crystal, system, functional, remark, result
otherwise H-covered Si(001)-2×1 with rebonded SB steps, "reaction SiH3CH3(g) → SiH2CH3* + H* (dissociative adsorption) at the two atoms of the upper terrace's last dimer (bare Si and bare Si), 4.73 nm² cell", r2SCAN+rVV10, not checked against measurements, adsorption energy before reaction (negative if bound) -0.33 eV; reaction energy (from the separated reactants to the product) -2.29 eV
α-cristobalite SiO2(101) with 4.9 Si-H per nm², "etch step (*O)3SiH + HCl(g) → (*O)3SiCl + H2(g) (HCl replacing H), lateral cell size: 1.63 nm²", r2SCAN+rVV10, not checked against measurements, "adsorption energy before reaction (negative if bound) -0.27 eV; reaction energy (from the separated reactants to the separated products) -0.96 eV; reaction energy (from the separated reactants to the adsorbed products, before desorption) -1.02 eV; desorption energy of the gaseous product 0.06 eV"